{"formula": "Bi5 Ge1 Sr8", "sg": "I-4", "xc": "r²SCAN+rVV10", "states at Fermi level with spin-orbit coupling [per eV per atom]": 0.53}
{"formula": "barium palladium bismuth arsenide (BaPd₄BiAs₂)", "sg": "P4/mmm", "xc": "r2SCAN meta-GGA", "states at Fermi level with spin-orbit coupling [per eV per atom]": 0.56}
{"formula": "V12ZnSn3", "sg": "Pmmm", "xc": "r2SCAN meta-GGA", "states at Fermi level with spin-orbit coupling [per eV per atom]": 0.54}
{"formula": "Ba₈Ni₂Au intermetallic", "sg": "C2/m", "xc": "r2SCAN meta-GGA", "states at Fermi level with spin-orbit coupling [per eV per atom]": 0.72}
{"formula": "CaMgAuGa intermetallic", "sg": "Amm2", "xc": "r2SCAN meta-GGA", "states at Fermi level with spin-orbit coupling [per eV per atom]": 0.36}
{"formula": "LaY2Sb2", "sg": "P4/mbm", "xc": "r²SCAN+rVV10", "states at Fermi level with spin-orbit coupling [per eV per atom]": 0.39}
{"formula": "Sr₄Mg₃Ir₂ intermetallic", "sg": "C2/m", "xc": "r2SCAN meta-GGA", "states at Fermi level with spin-orbit coupling [per eV per atom]": 0.57}
{"formula": "ZrNbSb", "sg": "I4/mmm", "xc": "r2SCAN meta-GGA", "states at Fermi level with spin-orbit coupling [per eV per atom]": 0.57}
{"formula": "Cu₅Au intermetallic", "sg": "P4/mmm", "xc": "r2SCAN meta-GGA", "states at Fermi level with spin-orbit coupling [per eV per atom]": 0.28}
{"formula": "bismuth indium molybdenum oxide (BiIn₂MoO₈)", "sg": "Cmmm", "xc": "r2SCAN meta-GGA", "states at Fermi level with spin-orbit coupling [per eV per atom]": 0.12}
{"formula": "tantalum technetium ruthenium silicide (TaTcRuSi)", "sg": "F-43m", "xc": "r2SCAN meta-GGA", "states at Fermi level with spin-orbit coupling [per eV per atom]": 0.05}
{"formula": "Cu2AuSiSe4", "sg": "I-42m", "xc": "r2SCAN meta-GGA", "states at Fermi level with spin-orbit coupling [per eV per atom]": 0.77}
{"formula": "Mo1 Se2 Te4 W2", "sg": "P3m1", "xc": "r²SCAN+rVV10", "states at Fermi level with spin-orbit coupling [per eV per atom]": 0.02}
{"formula": "Sc5CoAu4", "sg": "P4/mmm", "xc": "r2SCAN meta-GGA", "states at Fermi level with spin-orbit coupling [per eV per atom]": 0.59}
{"formula": "thulium osmium boride (Tm₂OsB₆)", "sg": "Pbam", "xc": "r2SCAN meta-GGA", "states at Fermi level with spin-orbit coupling [per eV per atom]": 0.07}
{"formula": "Ca₂ZrPt₄Ga₃ intermetallic", "sg": "P-4m2", "xc": "r2SCAN meta-GGA", "states at Fermi level with spin-orbit coupling [per eV per atom]": 0.50}